1. non-crystalline In–Ga–Zn oxide with [In]:[Ga]:[Zn] = 4:1:1, O atom (bonded to 2 In and 1 Zn; 3.11 Å from the defect) at an O vacancy (charge +2; the missing O was bonded to 2 In and 2 Zn; nearest metals In at 2.0 Å, Zn at 2.4 Å, In at 2.7 Å, Zn at 2.8 Å and In at 3.4 Å): HSE06 on r²SCAN geometries (remark: such values missed their lab check; a learned potential made the glass; includes a lasting rearrangement of the glass) electric quadrupole coupling constant C_Q of the O-17 nucleus 6.92 MHz
2. gaseous SnCl2Br, name: bromodichlorotin: binary-encounter-Bethe (BEB) theory on Hartree-Fock orbitals with an ωB97M-V threshold (remark: not checked against measurements) total electron impact ionisation cross-section at 70 eV 13.3 Å², total electron impact ionisation cross-section at 100 eV 12.6 Å², total electron impact ionisation cross-section at 200 eV 9.47 Å², total electron impact ionisation cross-section at 500 eV 5.33 Å², total electron impact ionisation cross-section at 1000 eV 3.17 Å²
3. In-Zn-O in the amorphous phase (In:Zn at. ratio 1:5), O atom (bonded to 4 Zn; 2.59 Å from the defect) at interstitial H (charge -1; as H on metal; nearest metals Zn at 1.7 Å, Zn at 1.9 Å, Zn at 2.3 Å, Zn at 2.6 Å and Zn at 3.1 Å): LAK on r²SCAN geometries (remark: such values missed their lab check; a learned potential made the glass; usually not the lowest form at this charge) electric quadrupole coupling constant C_Q of the O-17 nucleus -1.11 MHz
4. low-density a-InGaZnO4 model with ρ = 5.53 g·cm⁻³, O atom (bonded to 1 In, 1 Ga and 1 Zn; 2.44 Å from the defect) at an O vacancy holding one H (charge -1; as H on metal; the missing O was bonded to 1 Ga and 2 Zn; nearest metals Ga at 1.6 Å, Zn at 2.4 Å, Zn at 2.8 Å, Zn at 3.3 Å and Ga at 3.3 Å): HSE06 on r²SCAN geometries (remark: such values missed their lab check; a learned potential made the glass; metals trap two of the electrons, and in HSE06 such forms are almost never as stable as charge +1) electric quadrupole coupling constant C_Q of the O-17 nucleus 4.58 MHz
5. m-hafnium oxide, defect pair of a Si atom occupying a Hf lattice site and a vacant Hf site, most favourable atomic arrangement for each defect charge: DFT-HSE06 (remark: not checked against measurements) Ω_rel for q = -3 with E_F at the valence-band maximum 7.2 Å3, trace of the relaxation volume tensor for q = -3, E_F at the CBM 7.0 Å3
6. gas-phase dissociative electron attachment e⁻ + tBuNHNH2 → (CH3)3CNNH2⁻ + H, parent molecule: tert-butylhydrazine: ωB97M-V//ωB97X-D3(BJ) (remark: not checked against measurements) thermodynamic threshold energy at 0 K 3.35 eV
7. amorphous hydrogenated silicon carbonitride (a-SiCN:H) containing 39 at.% hydrogen (Si36N22C28H54 model), reaction Si-H + CH3OH → Si-OCH3 + H2 of one molecule with one Si-H bond, scissile bond 1.5 Å, one site picked for a low-lying TS, Si reaction center bound to 2 H, 1 N and 1 C, departing H bound to 1 Si: PBE0-D3(BJ) on r²SCAN+rVV10 geometries (remark: the glass is a bond-switching model) calculated band gap E_g at Γ of the pristine host (no molecule present) 5.49 eV, calculated Γ-point electronic gap of the cell in the initial state (molecule in place, not yet reacted) 5.51 eV, calculated gamma-point energy gap of the simulation cell at the TS geometry 5.46 eV, calculated HOMO–LUMO gap of the product cell at Γ 5.51 eV
8. CH2CCHC(CH2)OH* → CH2CCHC(CH2)O* + H* on the Sc/Si-terminated ScSi(010) surface (lattice constants c < a < b): harmonic transition-state theory on rev-vdW-DF2 (remark: this method missed its lab check on barriers) log10(k_f/s⁻¹) at 200 °C 9.9, log10(k_f/s⁻¹) at 300 °C 10.5, log10(k_f/s⁻¹) at 400 °C 10.8, log₁₀(k_−1/s⁻¹), reverse step, per site with θ = 1 for each reacting adsorbate, T = 300 °C -0.6, log₁₀ of the surface reaction probability per collision from the gas phase at 300 °C 0.0